Calculated properties

r2SCAN gives the random-alloy phase of NbxMn1−xRh (x = 0.5) (No. 123) a mixing energy of -12.9 meV per atom, an alloy interaction parameter of -0.103 eV per shared site, a density ρ of 9.80 g/cm^3 and a volume in excess of the Vegard's law prediction of 0.6 %.
r2SCAN predicts that the random-alloy phase of GaxAl1−xAs (x = 0.636) (No. 216) has a mixing energy of 3.1 meV per atom, an alloy interaction parameter of 0.026 eV per shared site, a density ρ of 4.70 g/cm^3 and a volume in excess of the Vegard's law prediction of 0.0 %.